Computed values

crystal	case	method	remark	result
a 4-atom Re cluster on bare wurtzite ZnO(10-10)	lowest form found, unreacted with the surface	r²SCAN+rVV10	this method missed its lab check; rests on an intact structure that is metastable against reacting with the surface	energy gain per atom on clustering of isolated adatoms (positive if clustering is favorable) 2.65 eV; energy required to detach a single atom from the cluster onto the bare surface as an isolated adatom 4.26 eV; excess energy per atom relative to the bulk metal 3.15 eV; average energy per atom needed to remove all atoms of the cluster from the surface to vacuum as free atoms 4.81 eV; energy to split into supported clusters of 2 and 2 atoms 3.58 eV
2-atom indium cluster supported on bare β-Si3N4(0001)	best structure from the search, no reaction with the substrate	HSE06+D3(BJ)//r²SCAN+rVV10	the same calculation in r2SCAN+rVV10 missed its lab check; the surface is metastable, as it has a lower form	energy gain per atom on clustering of isolated adatoms (positive if clustering is favorable) 0.36 eV; energy required to detach a single atom from the cluster onto the bare surface as an isolated adatom 0.72 eV; average energy per atom needed to remove all atoms of the cluster from the surface to vacuum as free atoms 3.44 eV